DFT (r2SCAN) gives orthorhombic YPtAl2 (Cmcm) a states at the Fermi level of 0.33 per eV per atom.
DFT (r2SCAN) gives orthorhombic Mg5Pt6Sn (Cmmm) a states at the Fermi level of 0.21 per eV per atom.
DFT (r2SCAN) predicts that tetragonal Zr5PtZn4 (P4/mmm) has a states at the Fermi level of 0.59 per eV per atom.
DFT (r2SCAN) predicts that hexagonal Hf2Zn3Al (P6_3/mmc) has a states at the Fermi level of 0.50 per eV per atom.